Crystal; Symmetry; System; Functional; Remark; Result
intermetallic ZrMn6GaPb5; P-6m2, hexagonal; -; r2SCAN; not the ground state; "DOS near EF (about ±0.4 eV) 0.753 states/eV per atom; spin polarisation of the electronic states near the Fermi level -27.64 %; max. atomic spin moment ms 3.310 Bohr magnetons"
HfGeN2O; Cc, monoclinic; -1% (001) biaxial strain; HSE06; -; "lattice parameter a 10.07 Å; lattice constant b 6.107 Å; c-axis length 5.459 Å; crystallographic density Dx 5.839 g/cm^3; average distance from each atom to its closest neighbor 1.812 Å; min. O–1NN distance 1.748 Å"
LiCr2IO6; R3; -; PBEsol; -; computed band gap 0.92 eV
Hg2SnSiP4; Fmm2, orthorhombic; -; HSE06; -; computed band gap 0.56 eV
CuAsTe; Pbcn, orthorhombic; -; r2SCAN; -; computed band gap 0.00 eV
CdB2O4; I4/m, tetragonal; with the lattice vectors of MgB2O4; PBEsol; -; me* 0.54 m₀
LaAlB2O6; R-3, rhombohedral; -; MACE-MPA-0 (machine-learned potential); -; average volume per atom 10.7 Å^3/atom
intermetallic Ni2AgIn2; P3m1, trigonal; -; r2SCAN; -; "C33 200.3 GPa; C44 30.61 GPa; VRH Poisson's ratio 0.354; polycrystalline longitudinal sound velocity 4.228 km s⁻¹; polycrystalline transverse sound velocity 2.008 km s⁻¹; θD^el 261.9 K"
intermetallic V2CrCu; P4/mmm, tetragonal; -; r2SCAN; -; θD^el 457.2 K
BaSrLaTaO6; Cm, monoclinic; -; GW (G0W0 from r²SCAN); -; "computed minimum vertical band gap 5.490 eV; median ħω of optical transitions 9.918 eV"
C2H7ClN4O5; P21/c, monoclinic; at 4 gigapascals; HSE06+D3(BJ); without LO-TO splitting; top zone-centre optical mode 3707 cm^-1
intermetallic Ta2RhPt; Cmmm, orthorhombic; -; rev-vdW-DF2; -; formation energy -0.57 eV/atom